{"compound": "ordered ScCo2Mg0.5Zn0.5", "space_group": "Amm2", "method": "r2SCAN", "remark": "doubtful: the cells may be in different spin or electronic states, so their differences needn't come from the stated change", "formation energy [eV/atom]": 0.00}
{"compound": "lanthanum gallium antimonide La4GaSb", "space_group": "C2/c", "method": "PBEsol", "calculated band gap [eV]": 0.00}
{"compound": "titanium indium antimonide Ti6InSb2", "space_group": "P-62m", "method": "PBEsol", "density of states within about 0.2 eV of the Fermi level [states/eV per atom]": 0.576}
{"compound": "Sr-Pd compound Sr2Pd", "space_group": "Pnma", "system": "(001) facet, 19.3 Å film", "method": "PBEsol", "calculated band gap [eV]": 0.00}
{"compound": "TiO2-II", "space_group": "Pbcn", "system": "substitutional Co impurity at the Ti site, 12.5% Co", "method": "r²SCAN+rVV10", "remark": "doubtful: the run may have ended in a false, metastable or unconverged electronic or spin state", "net spin moment of the cell [μB]": 5, "largest spin moment on one atom [μB]": 3.157}
{"compound": "AgTl2AsSe4", "space_group": "P1", "system": "substitutional Hg impurity at the Ag site, 1 in 4", "method": "r2SCAN", "lattice constant a [Å]": 6.543, "lattice constant b [Å]": 6.599, "lattice constant c [Å]": 6.757, "mean distance from the doped site to its 3 nearest neighbours [Å]": 2.699, "change in volume per atom [%]": 1.071}
{"compound": "ScBN2", "space_group": "P3m1", "system": "(11-20) facet, 6.1 Å film", "method": "vdW-DF-cx", "electron affinity [eV]": 1.20}
{"compound": "Mo9Pt2Ag", "space_group": "P2/m", "system": "W substituting for Mo (site 2 of 4), 1 in 18", "method": "PBEsol", "density of states within about 0.4 eV of the Fermi level [states/eV per atom]": 0.780}
{"compound": "Nb-Ir-Cu compound NbIrCu4", "space_group": "F-43m", "system": "substitutional Zn impurity at the Cu site, 1 in 16", "method": "HISS", "density of states within about 0.4 eV of the Fermi level [states/eV per atom]": 0.274}
{"compound": "La-Ir-Ga compound La2Ir3Ga", "space_group": "R-3m", "system": "substitutional Ni impurity at the Ir site, 1 in 12", "method": "HSEsol", "density of states within about 0.4 eV of the Fermi level [states/eV per atom]": 0.408}
{"compound": "Fe4Pt3Ni5", "space_group": "Pm", "system": "neutral Ni vacancy (site 3 of 3), 24-atom cell", "method": "PBEsol", "mean outward shift of the defect site's first shell of neighbours [Å]": -0.012, "largest shift of a host atom [Å]": 0.050}
{"compound": "sodium lead iridium hydride NaPbIrH6", "space_group": "F-43m", "system": "substitutional Ni impurity at the Ir site, 1 in 4", "method": "AM05", "substitution energy [eV]": 2.39}
{"compound": "HfPt2", "system": "(101) film, about 13 Å thick ({301} on the underlying tetragonal axes), with Pd for the outermost Pt", "method": "r2SCAN", "density of states within about 0.2 eV of the Fermi level [states/eV per atom]": 0.399}
{"compound": "strontium rhodium tin antimonide Sr2Rh4Sn3Sb", "space_group": "P-4m2", "system": "neutral Rh vacancy defect (site 1 of 3), 30-atom cell, from the pure elements", "method": "MACE-MPA-0 (machine-learned potential)", "formation energy [eV]": 0.93}
{"compound": "NaO", "space_group": "P42/mnm", "method": "HSE06", "lattice constant a [Å]": 5.422, "lattice constant c [Å]": 4.146, "density [g/cm³]": 2.125, "mean distance to the nearest neighbour [Å]": 1.890, "mean distance from Na to its 4 nearest neighbours [Å]": 2.276, "experiment": "NaO (hexagonal, P-62m): density 2.6 g/cm³"}
{"compound": "potassium scandium bismuth selenide K2Sc2Bi2Se", "space_group": "I4/mmm", "system": "neutral Sc vacancy defect, 35-atom cell", "method": "HSE06", "remark": "doubtful: the cell, or its vacuum, may be too small for this result", "density of states within about 0.4 eV of the Fermi level [states/eV per atom]": 0.241}
{"compound": "ordered Ba0.75Sr0.25", "space_group": "C2/m", "system": "(100) facet, 12.2 Å film", "method": "vdW-DF", "density of states within about 0.2 eV of the Fermi level [states/eV per atom]": 1.090}
{"compound": "zincblende HgSe", "system": "substitutional Ni impurity at the Hg site, 1 in 16", "method": "PBEsol", "remark": "doubtful", "substitution energy [eV]": 0.69}
{"compound": "SbSe2", "space_group": "C2/m", "system": "atomically thin sheet, 1 layer", "method": "r²SCAN+D3(BJ)", "electron effective mass [m_e]": 0.36}
{"compound": "La-Ir-Au-Al compound LaIrAuAl5", "space_group": "Imm2", "method": "r2SCAN", "volume [Å³/atom]": 18.9}
{"compound": "vanadium tungsten nitride V3W3N4", "space_group": "P4mm", "system": "neutral W vacancy defect (site 3 of 3), 40-atom cell, from the pure elements", "method": "PBEsol", "formation energy [eV]": -0.26}
{"compound": "ordered Zr0.5Ti0.5GeO4", "space_group": "Cm", "system": "neutral O vacancy defect (site 1 of 8), 36-atom cell", "method": "DD-RSH-CAM", "calculated widest gap near the Fermi level [eV]": 4.066, "calculated gap between filled and empty levels [eV]": 4.066}
{"compound": "NiCr2TiO6", "space_group": "R3", "method": "AM05", "largest spin moment on one atom [μB]": 2.684}
{"compound": "Mg-In-Sn compound Mg9InSn2", "space_group": "P4/mmm", "system": "neutral interstitial H, 24-atom cell", "method": "r2SCAN", "largest shift of a host atom [Å]": 0.027}
{"compound": "barium tin telluride Ba2SnTe3", "space_group": "C2/c", "system": "(001) facet, 13.6 Å film", "method": "HSE06", "calculated smallest direct gap [eV]": 2.240}
{"compound": "orthorhombic perovskite ZnGeO3", "system": "substitutional P impurity at the O site (4-fold site), 1 in 24", "method": "PBEsol", "net spin moment of the cell [μB]": 1, "largest spin moment on one atom [μB]": 0.300}
{"compound": "Mn-Co-Al compound MnCo3Al4", "space_group": "P4/mmm", "system": "(110) facet, 4.0 Å film", "method": "r2SCAN", "density of states within about 0.2 eV of the Fermi level [states/eV per atom]": 0.617, "largest spin moment on one atom [μB]": 3.621}
{"compound": "RbLiPbCl6", "space_group": "P312", "system": "(11-20) surface, 9.9 Å film", "method": "HSE06", "mean distance to the nearest neighbour [Å]": 2.508, "distance between the film's outermost nuclei [Å]": 10.16, "shortest distance between two atoms [Å]": 2.175}
{"compound": "Fe5Co4Ge", "space_group": "C2/m", "method": "WC", "magnetic moment [μB/atom]": 1.91}
{"compound": "Nb-Pd compound Nb3Pd2", "space_group": "I4/mmm", "system": "neutral interstitial B, 25-atom cell, Pd-rich", "method": "optB88-vdW", "remark": "doubtful: it includes the strain energy of another functional's geometry", "formation energy [eV]": 0.72}
{"compound": "gold tin antimonide AuSn2Sb", "space_group": "R-3m", "system": "(11-20) facet, 8.4 Å film", "method": "HISS", "calculated band gap [eV]": 0.00}
{"compound": "Ti-V compound Ti5V7", "space_group": "P-3m1", "system": "substitutional Zr impurity at the Ti site (next to 6 V), 1 in 15", "method": "SG4", "density of states within about 0.4 eV of the Fermi level [states/eV per atom]": 1.857}